Calculated properties

Within r2SCAN ΔSCF on r2SCAN+rVV10 geometries, a C atom (in a molecule with no bond to the surface; bonded to 2 H, N and C) of intact adsorbed (3-aminopropyl)triethoxysilane on amorphous SiO2 with 4.1 OH per nm² (coverage 0.69 per nm²) (remark: not checked against measurements; one small patch, and a learned potential made the glass; the surface is metastable, as it has a lower form) is found to have a core-level C 1s binding-energy shift (relative to C bonded to 2 H, N and C in gaseous APTES) of 0.45 eV, an initial-state part of the C 1s shift (relative to C bonded to 2 H, N and C in gaseous APTES) of 1.08 eV and a final-state (screening) part of the C 1s shift (relative to C bonded to 2 H, N and C in gaseous APTES) of -0.63 eV.